Calculated properties

Calculations on YSnSb2 (P4/mmm) with PBEsol (remark: doubtful: the cell and its end members may not have kept one structure) yield an energy of mixing from SnSb and YSb in the Fm-3m structure of 115.5 meV/atom.